Computed values

Task: estimate the HSE result for the nitrogen–vacancy complex (N_O–V_Ga) in β-Ga2O3 (charge +3, spin 1/2, on the Ga site with 4 O at a mean 1.84 Å and the O site with 3 Ga at a mean 1.91 Å, about Cs symmetry, nucleus: Ga with 5 O at 1.89 to 2.04 Å, 3.22 Å from the atom with the most spin).
Answer: quadrupole coupling eQVzz/h of ⁶⁹Ga 16.9 MHz, field-gradient asymmetry η 0.73, net spin on the atom (in its Voronoi cell) 0.003 electrons, net s spin on the atom (in its PAW sphere) 0.001 electrons, net p spin on the atom (in its PAW sphere) 0.001 electrons and net d spin on the atom (in its PAW sphere) 0.001 electrons

Q: What does HSE give for the arsenic–vacancy complex (As_N–V_N) in hexagonal GaN (charge 0, spin 1/2, about Cs symmetry, nucleus: Ga with 3 N at 1.94 to 1.99 Å, with the most spin, mean of 2 alike)?
A: The quadrupole coupling eQVzz/h of ⁶⁹Ga is 27.5 MHz, the field-gradient asymmetry η is 0.32, the net spin on the atom (in its Voronoi cell) is 0.172 electrons, the net s spin on the atom (in its PAW sphere) is 0.039 electrons, the net p spin on the atom (in its PAW sphere) is 0.055 electrons and the net d spin on the atom (in its PAW sphere) is 0.007 electrons.

Task: estimate the DD-PBE0 on HSE06 geometries result for the nitrogen–nitrogen complex (N_O–N_O) in Ga1 In1 O4 Zn1 (P2/m) (Ga and Zn ordered in rows, charge +3, spin 1/2, on the O site with 2 Ga and 2 Zn at a mean 1.99 Å and the O site with 1 Ga and 3 In at a mean 2.15 Å, about Cs symmetry, nucleus: Ga with 3 O at 1.80 to 1.83 Å and 1 N at 1.98 Å, 2.47 Å from the atom with the most spin) (remark: the sign means little, as η is near 1).
Answer: quadrupole coupling eQVzz/h of ⁶⁹Ga 42.6 MHz